Simulation summary

crystal; space group; theory; formation enthalpy [eV atom⁻¹]
orthorhombic Sr2NbO4; Cmce, no. 64; r2SCAN+rVV10; -3.10
cubic LiPd2Sb; Fm-3m, no. 225; r2SCAN; -0.61
Tl2CuScCl6; Fm-3m; r2SCAN; -1.57
hexagonal Mo4PdP5; P63/mmc, no. 194; PBEsol; -0.68